crystal; space group; case; functional; remark; result
La3NOS2; C2/m; Cl-on-S substitution (ClS) (6-fold site), 1 in every 8 substituted; PBEsol; -; substitution energy 0.30 eV
RbTlClBr; P4/mmm; neutral Rb interstitial (Rb_i), vs. pure elements, 32 atoms/cell; r2SCAN; -; formation energy 0.37 eV
CoNi3; P4/mmm; -; PBEsol; -; volume 10.4 Å³/atom
Y2VO5; C2/c; Sb-on-vanadium substitution (Sb_V), 1 in every 4 substituted; r2SCAN; -; "lattice constant a 15.15 Å; lattice constant b 6.796 Å; lattice constant c 10.43 Å; mean distance from the doped site to its 4 nearest neighbours 2.169 Å; change in volume per atom 1.150 %"
CaRh6As4; P-6m2; Bi substituting for As (9-fold site), 1 in 12; optB88-vdW; -; density of states within about 0.4 eV of the Fermi level 0.496 states/eV per atom
YWN3; Ama2; (010) face, 7.2 Å thick film; HSE06; -; "mean distance to the nearest neighbour 1.948 Å; distance between the film's outermost nuclei 5.560 Å; shortest distance between two atoms 1.799 Å"
Ag2PdF4; -; (010) film, about 9 Å thick (on the ordered crystal's own axes), with Cl for the outermost F; HSEsol; -; theoretical band gap 2.89 eV
ZrTiCSe; P-6m2; neutral N interstitial (N_i), vs. pure elements, 32 atoms/cell; r2SCAN; -; formation energy 1.55 eV
Ag5Cu; P-3m1; (11-20) surface, 8.5 Å film; optPBE-vdW; doubtful; work function 4.46 eV
ZrIrNiAl; F-43m; (110) face, 6.6 Å thick film; BEEF-vdW; doubtful: it includes the strain energy of another functional's geometry; surface energy 1.68 J/m2
BaSr4Ca8; C2/m; (100) face, 12.6 Å thick film; PBEsol; -; work function 2.70 eV
Heusler YAu2In; Fm-3m; (110) surface, 9.7 Å film; r2SCAN+SOC; -; work function 3.87 eV
MgVN2; R-3m; (10-10) face, 6.7 Å thick film; HSE06; -; largest spin moment on one atom 1.354 μB
Eu2PI; R-3m; (11-20) face, 8.5 Å thick film; HSE06; -; largest spin moment on one atom 6.935 μB
BaNi3; R-3m; -; r2SCAN; -; theoretical band gap 0.00 eV
ZrPdZn11; P-1; neutral Zn vacancy defect (VZn) (next to 10 Zn), vs. pure elements, 26 atoms/cell; PET-OMAD-S (machine-learned potential); -; formation energy 0.81 eV